crystal	functional	remark	defect formation energy at the boundary minus that of the same defect in bulk NiAl [eV]
diffusion of the pair of substitutional Ti and a vacancy on Ni sites along the Σ5 (210)[001] symmetric tilt grain boundary in CsCl-type NiAl	RPBE	not checked against measurements; the defect's lowest form includes an antisite, and might come apart	-1.22